Calculated properties

At the DFT-HSE06 level, a (110)-oriented Fe4 Ni1 Pt3 surface (space group P4/mmm, #123) (9.4 Å thick layer) shows a density of states N(E) averaged over approximately EF ± 0.2 eV of 0.352 states/eV per atom, an electron spin polarization in an energy window around EF of -37.28 % and a maximum site-projected spin moment of 3.572 Bohr magnetons.
At the DFT-r2SCAN level, a (110)-oriented Mo3 Ta2 Ti1 surface (space group P4/mmm, #123) (4.5 Å thick layer) shows a density of states N(E) averaged over approximately EF ± 0.2 eV of 1.336 states/eV per atom.
At the DFT-r2SCAN level, a (100)-oriented Cu1 Eu1 O1 Se1 surface (space group P4/nmm, #129) (7.8 Å thick layer) shows a density of states N(E) averaged over approximately EF ± 0.2 eV of 0.728 states/eV per atom, an electron spin polarization in an energy window around EF of 78.14 % and a maximum site-projected spin moment of 6.258 Bohr magnetons.
At the mBEEF level, a (110)-oriented Al1 Mg1 Ni2 surface (space group P4/mmm, #123) (4.1 Å thick layer) shows a density of states N(E) averaged over approximately EF ± 0.2 eV of 0.724 states/eV per atom.
At the r2SCAN+D3(BJ) level, the (110) surface of Zr4NbPd3 (space group P4/mmm) (12.0 Å film) shows a density of states N(E) averaged over approximately EF ± 0.2 eV of 1.086 states/eV per atom.
At the MVS level, the (100) surface of Pd2Au2Bi (space group P4/mbm) (14.5 Å film) shows a density of states N(E) averaged over approximately EF ± 0.2 eV of 0.399 states/eV per atom.
According to DFT-PBEsol, a (110)-oriented Al2 Cu4 Sr3 surface (space group C2/m, #12) (16.0 Å thick layer) has a density of states N(E) averaged over approximately EF ± 0.2 eV of 0.637 states/eV per atom.
According to r2SCAN+D3(BJ), a (010)-oriented In1 Zr5 surface (space group Cmmm, #65) (6.8 Å thick layer) has a density of states N(E) averaged over approximately EF ± 0.2 eV of 1.794 states/eV per atom.
At the rVV10 level, a 2D sheet of Mo1 Se4 Ta1 (space group Pm, #6) (3 ML) shows a density of states N(E) averaged over approximately EF ± 0.2 eV of 0.602 states/eV per atom.
At the vdW-DF-C09 level, Ga1 Mg4 Zn1 (space group P4/mmm, #123) shows a density of states N(E) averaged over approximately EF ± 0.2 eV of 0.375 states/eV per atom.
According to DFT-PBEsol, a film, in (001) orientation, of Ba4 In1 O1 (thickness: approx. 9 Å, indexing: ordered cell) has a density of states N(E) averaged over approximately EF ± 0.2 eV of 1.225 states/eV per atom.
According to HSE12s, a (100)-oriented Ru1 Ta4 surface (space group I4/m, #87) (10.8 Å thick layer) has a density of states N(E) averaged over approximately EF ± 0.2 eV of 0.500 states/eV per atom.